{"compound": "YSc2Ni", "space_group": "Pnma", "method": "DFT (PBE)", "volume per atom [Å³/atom]": 23}
{"compound": "Al2SiO2N2", "space_group": "P21/m", "method": "DFT (PBE)", "bulk modulus K [GPa]": 162}
{"compound": "Ba2(C2O4)F2", "space_group": "C2/m", "method": "r2SCAN+rVV10", "volume per atom [Å³/atom]": 16}
{"compound": "tripotassium hexafluoronickelate", "space_group": "R-3m", "method": "r2SCAN+U", "max. atomic moment [Bohr magnetons]": 2.23, "magnetization [T]": 0.21}
{"compound": "BaIrSbF", "space_group": "P4/nmm", "method": "r2SCAN meta-GGA", "bulk modulus K [GPa]": 71}
{"compound": "Na4SrSeI4", "space_group": "I4/mmm", "method": "HSE06 hybrid DFT", "calculated Eg^dir [eV]": 3.78}
{"compound": "Be3H4ClF", "space_group": "P1", "method": "HSE06 hybrid DFT", "formation energy [eV atom⁻¹]": -0.8}
{"compound": "Ba3Pt3F16", "space_group": "P-1", "method": "derived from G0W0@HSE06", "ΔEg (G₀W₀ − HSE06) [eV]": 2.51}
{"compound": "Na4SnO3", "space_group": "Cc", "method": "DFT (PBE)", "volume per atom [Å³/atom]": 18}
{"compound": "Zr3Cu8P7", "space_group": "R-3m", "method": "r2SCAN meta-GGA", "total magnetic moment per atom [μ_B/atom]": 0.0}
{"compound": "LiFe4P", "space_group": "I422", "method": "r2SCAN meta-GGA", "formation energy [eV atom⁻¹]": -0.1}
{"compound": "Be2SiON2", "space_group": "Cmc2_1", "method": "r2SCAN meta-GGA", "volume per atom [Å³/atom]": 8}